First-principles data

crystal & case & functional & remark & result \\
\hline
amorphous Ga-Zn mixed oxide with a molar Ga-to-Zn ratio of 2:1 & Ga atom (bonded to 4 O at 1.84 to 1.86 Å), defect-free, quenched sample 5 & r2SCAN & such values missed their lab check; a learned potential made the glass; the sign means little, as η is near 1 & ⁷¹Ga quadrupole coupling C_Q (eQV_zz/h) 13.2 MHz; asymmetry η_Q of the quadrupole coupling tensor 0.93 \\
amorphous In-Ga-Zn oxide (In:Ga:Zn = 1:4:1) & Ga atom (bonded to 5 O at 1.86 to 2.03 Å), defect-free, quenched sample 4 & HSE06 on r2SCAN geometries & such values missed their lab check; a learned potential made the glass & ⁷¹Ga quadrupole coupling C_Q (eQV_zz/h) -11.7 MHz \\
amorphous Ga-Zn oxide (Ga:Zn = 5:1) & Ga atom (bonded to 4 O; 2.71 Å from the defect) at an O vacancy (charge +2; the missing O was bonded to 3 Ga; nearest metals Ga at 2.0 Å, Ga at 2.1 Å, Ga at 2.7 Å, Ga at 2.7 Å and Zn at 3.2 Å) & HSE06 on r2SCAN geometries & such values missed their lab check; a learned potential made the glass & ⁷¹Ga quadrupole coupling C_Q (eQV_zz/h) -28.4 MHz \\
non-crystalline In–Ga–Zn oxide with [In]:[Ga]:[Zn] = 10:1:1 & Ga atom (bonded to 4 O at 1.84 to 1.89 Å), defect-free, quenched sample 5 & r2SCAN & such values missed their lab check; a learned potential made the glass & ⁷¹Ga quadrupole coupling C_Q (eQV_zz/h) -15.9 MHz; asymmetry η_Q of the quadrupole coupling tensor 0.13 \\
amorphous In-Ga mixed oxide with a molar In-to-Ga ratio of 3:1 & Ga atom (bonded to 4 O; 3.25 Å from the defect) at interstitial H (charge -1; as H on metal; nearest metals Ga at 1.7 Å, In at 2.3 Å, Ga at 2.9 Å, Ga at 3.2 Å and In at 3.3 Å) & LAK on r2SCAN geometries & such values missed their lab check; a learned potential made the glass; usually not the lowest form at this charge; the sign means little, as η is near 1 & ⁷¹Ga quadrupole coupling C_Q (eQV_zz/h) -20.5 MHz \\
amorphous InGaZnO4 quenched at 270 K/ps & Ga atom (bonded to 4 O; 3.11 Å from the defect) at an O vacancy with one H 4.0 Å away (charge +1; as H on metal; the missing O was bonded to 1 In and 2 Zn; the metals nearest to the vacant site are Zn at 1.8 Å, In at 2.2 Å, Zn at 2.3 Å, In at 2.8 Å and Ga at 3.1 Å) & HSE06 on r2SCAN geometries & such values missed their lab check; a learned potential made the glass; includes a lasting rearrangement of the glass & ⁷¹Ga quadrupole coupling C_Q (eQV_zz/h) -21.2 MHz \\
amorphous In-Ga oxide (In:Ga = 1:2) & Ga atom (bonded to 4 O; 3.67 Å from the defect) at interstitial H (charge -1; as H on metal; nearest metals Ga at 1.5 Å, Ga at 2.8 Å, Ga at 3.0 Å, Ga at 3.3 Å and In at 3.4 Å) & r2SCAN & such values missed their lab check; a learned potential made the glass; usually not the lowest form at this charge & ⁷¹Ga quadrupole coupling C_Q (eQV_zz/h) 7.8 MHz; asymmetry η_Q of the quadrupole coupling tensor 0.82 \\
amorphous Ga-Zn mixed oxide with a molar Ga-to-Zn ratio of 1:2 & Ga atom (bonded to 4 O; 3.78 Å from the defect) at an O vacancy holding one H (charge -1; as H on metal; the missing O was bonded to 3 Ga; nearest metals Ga at 1.5 Å, Ga at 1.9 Å, Ga at 2.0 Å, Zn at 2.5 Å and Zn at 3.4 Å) & HSE06 on r2SCAN geometries & such values missed their lab check; a learned potential made the glass; it may ionize in a larger cell; metals trap two of the electrons, and in HSE06 such forms are almost never as stable as charge +1 & ⁷¹Ga quadrupole coupling C_Q (eQV_zz/h) -19.8 MHz \\
non-crystalline In–Ga–Zn oxide with [In]:[Ga]:[Zn] = 2:1:2 & Ga atom (bonded to 5 O at 1.90 to 2.00 Å), defect-free, quenched sample 6 & HSE06 on r2SCAN geometries & such values missed their lab check; a learned potential made the glass & ⁷¹Ga quadrupole coupling C_Q (eQV_zz/h) 12.5 MHz \\
amorphous In-Ga oxide (In:Ga = 1:5) & Ga atom (bonded to 4 O; 2.69 Å from the defect) at interstitial H (charge -1; as H on metal; nearest metals In at 1.8 Å, Ga at 2.5 Å, Ga at 2.7 Å, Ga at 2.9 Å and Ga at 3.0 Å) & LAK on r2SCAN geometries & such values missed their lab check; a learned potential made the glass; usually not the lowest form at this charge & ⁷¹Ga quadrupole coupling C_Q (eQV_zz/h) -10.1 MHz \\
amorphous In-Ga-Zn oxide (In:Ga:Zn = 2:3:1) & Ga atom (bonded to 5 O; 3.83 Å from the defect) at an O vacancy with one H 2.5 Å away (charge -1; as H on metal; the missing O was bonded to 2 Ga and 1 Zn; the metals nearest to the vacant site are Ga at 1.4 Å, Zn at 1.6 Å, Ga at 2.9 Å, Ga at 3.4 Å and Zn at 3.4 Å) & LAK on r2SCAN geometries & such values missed their lab check; a learned potential made the glass; metals trap two of the electrons, and in HSE06 such forms are almost never as stable as charge +1 & ⁷¹Ga quadrupole coupling C_Q (eQV_zz/h) -12.3 MHz \\
amorphous In-Ga-Zn oxide (In:Ga:Zn = 2:1:3) & Ga atom (bonded to 4 O; 3.68 Å from the defect) at interstitial H (charge +1; as a hydroxyl; nearest metals In at 2.5 Å, In at 2.7 Å, In at 2.8 Å, Zn at 2.9 Å and Zn at 3.1 Å) & HSE06 on r2SCAN geometries & such values missed their lab check; a learned potential made the glass; the sign means little, as η is near 1 & ⁷¹Ga quadrupole coupling C_Q (eQV_zz/h) 12.2 MHz \\
non-crystalline In–Ga–Zn oxide with [In]:[Ga]:[Zn] = 2:1:1 & Ga atom (bonded to 5 O; 3.56 Å from the defect) at an O vacancy holding one H (charge -1; as H on metal; the missing O was bonded to 1 Ga and 2 Zn; nearest metals Zn at 1.6 Å, Ga at 1.6 Å, Zn at 2.6 Å, Zn at 2.7 Å and Zn at 3.4 Å) & LAK on r2SCAN geometries & such values missed their lab check; a learned potential made the glass; it may ionize in a larger cell; metals trap two of the electrons, and in HSE06 such forms are almost never as stable as charge +1 & ⁷¹Ga quadrupole coupling C_Q (eQV_zz/h) 15.6 MHz \\
amorphous In-Ga-Zn oxide (In:Ga:Zn = 1:1:4) & Ga atom (neighbours O at 1.83, 1.85 and 1.88 Å; H at 1.63 Å; nearest metal Zn at 2.96 Å; 1.63 Å from the defect) at an O vacancy holding two H (charge +2; as one H on metal and a hydroxyl; the missing O was bonded to 1 In, 1 Ga and 2 Zn; nearest metals Ga at 1.9 Å, Zn at 2.0 Å, In at 2.6 Å, Ga at 3.3 Å and Zn at 3.5 Å) & r2SCAN & such values missed their lab check; a learned potential made the glass; the structure isn't a minimum in HSE06; the sign means little, as η is near 1 & ⁷¹Ga quadrupole coupling C_Q (eQV_zz/h) 7.7 MHz; asymmetry η_Q of the quadrupole coupling tensor 0.90 \\
amorphous form of Ga2O3 & Ga atom (bonded to 4 O; 3.67 Å from the defect) at interstitial H (charge +1; as a hydroxyl; nearest metals Ga at 2.4 Å, Ga at 2.7 Å, Ga at 3.1 Å, Ga at 3.3 Å and Ga at 3.3 Å) & HSE06 on r2SCAN geometries & such values missed their lab check; a learned potential made the glass & ⁷¹Ga quadrupole coupling C_Q (eQV_zz/h) 13.4 MHz \\
non-crystalline In–Ga–Zn oxide with [In]:[Ga]:[Zn] = 3:2:1 & Ga atom (bonded to 4 O; 3.39 Å from the defect) at an O vacancy (charge 0; the missing O was bonded to 1 Ga and 3 Zn; nearest metals Zn at 1.6 Å, Ga at 1.7 Å, Zn at 2.3 Å, Zn at 2.5 Å and In at 3.2 Å) & LAK on r2SCAN geometries & such values missed their lab check; a learned potential made the glass & ⁷¹Ga quadrupole coupling C_Q (eQV_zz/h) 19.7 MHz \\
non-crystalline In–Ga–Zn oxide with [In]:[Ga]:[Zn] = 1:3:2 & Ga atom (neighbours O at 1.78, 1.83, 1.84 and 1.96 Å; nearest metal Ga at 2.79 Å; 3.25 Å from the defect) at an O vacancy (charge +2; the missing O was bonded to 3 Ga; nearest metals Ga at 1.9 Å, Ga at 2.1 Å, Ga at 2.4 Å, Ga at 3.3 Å and Ga at 3.3 Å) & HSE06 on r2SCAN geometries & such values missed their lab check; a learned potential made the glass; includes a lasting rearrangement of the glass & ⁷¹Ga quadrupole coupling C_Q (eQV_zz/h) 32.0 MHz; asymmetry η_Q of the quadrupole coupling tensor 0.54 \\
non-crystalline In–Ga–Zn oxide with [In]:[Ga]:[Zn] = 4:1:1 & Ga atom (bonded to 5 O; 3.75 Å from the defect) at an O vacancy (charge +2; the missing O was bonded to 4 In; nearest metals In at 2.0 Å, In at 2.6 Å, In at 2.6 Å, In at 2.7 Å and In at 3.6 Å) & LAK on r2SCAN geometries & such values missed their lab check; a learned potential made the glass; includes a lasting rearrangement of the glass & ⁷¹Ga quadrupole coupling C_Q (eQV_zz/h) 9.2 MHz \\
amorphous In-Ga mixed oxide with a molar In-to-Ga ratio of 1:1 & Ga atom (bonded to 4 O; 3.30 Å from the defect) at interstitial H (charge -1; as H on metal; nearest metals Ga at 1.5 Å, In at 2.3 Å, Ga at 3.2 Å, In at 3.3 Å and Ga at 3.3 Å) & r2SCAN & such values missed their lab check; a learned potential made the glass; usually not the lowest form at this charge & ⁷¹Ga quadrupole coupling C_Q (eQV_zz/h) 11.9 MHz; asymmetry η_Q of the quadrupole coupling tensor 0.75 \\
amorphous Ga-Zn mixed oxide with a molar Ga-to-Zn ratio of 1:1 & Ga atom (bonded to 4 O; 3.66 Å from the defect) at interstitial H (charge -1; as a hydroxyl; nearest metals Zn at 2.4 Å, Ga at 2.4 Å, Zn at 2.4 Å, Zn at 2.6 Å and Ga at 3.2 Å) & r2SCAN & such values missed their lab check; a learned potential made the glass; metals trap two of the electrons; includes a lasting rearrangement of the glass & ⁷¹Ga quadrupole coupling C_Q (eQV_zz/h) -5.4 MHz; asymmetry η_Q of the quadrupole coupling tensor 0.46 \\
non-crystalline In–Ga–Zn oxide with [In]:[Ga]:[Zn] = 5:1:6 & Ga atom (bonded to 4 O; 3.09 Å from the defect) at interstitial H (charge -1; as H on metal; nearest metals Zn at 1.6 Å, In at 2.6 Å, Zn at 2.7 Å, Ga at 3.1 Å and Zn at 3.1 Å) & LAK on r2SCAN geometries & such values missed their lab check; a learned potential made the glass; usually not the lowest form at this charge; includes a lasting rearrangement of the glass & ⁷¹Ga quadrupole coupling C_Q (eQV_zz/h) 6.4 MHz \\
non-crystalline In–Ga–Zn oxide with [In]:[Ga]:[Zn] = 1:3:6 & Ga atom (bonded to 5 O; 3.97 Å from the defect) at an O vacancy with one H 2.4 Å away (charge -1; as H on metal; the missing O was bonded to 2 In, 1 Ga and 1 Zn; the metals nearest to the vacant site are In at 1.7 Å, Ga at 1.9 Å, Zn at 2.3 Å, In at 2.6 Å and Zn at 3.4 Å) & HSE06 on r2SCAN geometries & such values missed their lab check; a learned potential made the glass; it may ionize in a larger cell; metals trap two of the electrons, and in HSE06 such forms are almost never as stable as charge +1 & ⁷¹Ga quadrupole coupling C_Q (eQV_zz/h) 24.1 MHz \\
non-crystalline In–Ga–Zn oxide with [In]:[Ga]:[Zn] = 1:2:1 & Ga atom (bonded to 4 O at 1.81 to 1.94 Å), defect-free, quenched sample 5 & r2SCAN & such values missed their lab check; a learned potential made the glass & ⁷¹Ga quadrupole coupling C_Q (eQV_zz/h) 24.6 MHz; asymmetry η_Q of the quadrupole coupling tensor 0.50 \\
non-crystalline In–Ga–Zn oxide with [In]:[Ga]:[Zn] = 1:1:2 & Ga atom (bonded to 4 O at 1.81 to 1.87 Å), defect-free, quenched sample 7 & HSE06 on r2SCAN geometries & such values missed their lab check; a learned potential made the glass & ⁷¹Ga quadrupole coupling C_Q (eQV_zz/h) 19.3 MHz \\